FePt2Ni6 in C2/m, (001) surface, 14.4 Å film by optPBE-vdW => electronic DOS in a window of about ±0.2 eV centered on the Fermi energy 1.251 states/eV per atom, electron spin polarization in an energy window around E_F -57.87 %, maximum site-projected spin moment 2.838 μB
Sc2HfZn6 in P6/mmm, (10-10) surface, 19.3 Å film by MS-PBEl => electronic DOS in a window of about ±0.2 eV centered on the Fermi energy 0.764 states/eV per atom
intermetallic HfCu₄Zn₄ in I4/mmm, #139, (100) surface plane, 4.2 Å thick by vdW-DF2 (remark: doubtful: it includes the strain energy of another functional's geometry) => γ_surf 0.8 J/m2
Ga₂AgAsSe₂ in I4̄m2, #119, (100) surface plane, 6.0 Å thick by WC => calculated E_g 0.0 eV
yttrium silver aluminum germanide (YAgAl₄Ge₂) in R3̄m, #166, (101̄0) surface plane, 6.1 Å thick by r²SCAN => vacuum work function 4.2 eV
ZnCu₂GeTe₄ in I4̄2m, #121, point defect Ti_Zn, 1 in every 4 substituted by vdW-DF2 (remark: doubtful: it includes the strain energy of another functional's geometry) => substitutional energy -0.3 eV
scandium indium aluminum nitride (ScIn₆AlN₈) in C2/m, #12 by HSE06 => calculated largest eigenvalue gap in the neighborhood of the Fermi level 1.675 eV, calculated occupied-unoccupied gap 1.675 eV
intermetallic Ta₅VSn₂ in P4̄m2, #115, point defect Mn_V, 1 in every 4 substituted by r²SCAN (remark: doubtful: the cells may be in different spin or electronic states, so their differences needn't come from the stated change) => substitutional energy 0.0 eV
Sr2Pd3AuGa4 in P-4m2, Li substituting for Ga (site 1 of 3), 1 in 16 by HSE06 (remark: doubtful: it includes the strain energy of another functional's geometry) => substitutional energy 0.3 eV
V₅B₂P in I4/mcm, #140, neutral point defect P_V (14-fold site), relative to the pure elements, supercell of 32 atoms by HSE06 (remark: doubtful: it includes the strain energy of another functional's geometry) => energy of formation 3.5 eV
hafnium telluride (Hf₃Te₂) in I4/mmm, #139, point defect Ti_Hf (10-fold site), x_Ti = 3.7% by LDA => electronic DOS in a window of about ±0.4 eV centered on the Fermi energy 0.634 states/eV per atom
2H-SnS₂, free-standing 2D crystal, 3-layer-thick film by r²SCAN+rVV10 => hole effective mass (harmonic mean over directions) 0.681 m₀
yttrium copper selenide (YCuSe₂) in P2₁/c, #14 by r²SCAN => unit cell dimension a 6.623 Å, unit-cell parameter b 7.290 Å, cell length c 7.053 Å
nickel phosphide (Ni₃P), thin film exposing the (001) face, approximately 10 Å thick, with Cu on the outermost Ni sites by HISS => vacuum work function 3.6 eV
Cu₂MgSiS₄ in I4̄2m, #121 by PET-OMAD-S (machine-learned potential) => bulk modulus K 81 GPa
scandium cobalt germanide (ScCoGe) in P6̄2m, #189 by OFR2 => electronic DOS in a window of about ±0.2 eV centered on the Fermi energy 0.497 states/eV per atom